Calculated properties

1. tricarbonyl(1,3-cyclohexadiene)ruthenium adsorbed on bare RuO2(110), non-dissociative adsorption, θ = 0.85 nm⁻²: r²SCAN+rVV10 (remark: partly dissociated, with a bond stretched by over 18%; the slab's magnetism is unchecked; the slab's magnetism is probably much exaggerated) net Bader charge of the adsorbate 1.23 e, adsorbate-induced work-function shift, Δφ -1.23 eV, modulus of the adsorbate's Hirshfeld-projected spin magnetic moment 0.05 μB
2. OH adsorbed on chlorinated rutile TiO2(110), with 2.6 terminal Cl and 2.6 bridging Cl per nm², coverage 0.87 per nm², intact: r²SCAN+rVV10 (remark: a bond of the surface opens) net Bader charge of the adsorbate -0.59 e, adsorbate-induced shift of the vacuum level -0.14 eV, modulus of the adsorbate's Hirshfeld-projected spin magnetic moment 0.00 μB
3. OH/Mo(110): rev-vdW-DF2 net Bader charge of the adsorbate -0.64 e, adsorption-induced work function change at a coverage of one adsorbate per 1.12 nm² -0.39 eV, largest harmonic frequency of the adsorbed species 3632 cm^-1
4. AlH* on Al-terminated θ-CuAl₂(001): rev-vdW-DF2 net Bader charge of the adsorbate -0.29 e, adsorption-induced work function change at a coverage of one adsorbate per 1.46 nm² 0.12 eV, largest harmonic frequency of the adsorbed species 1168 cm^-1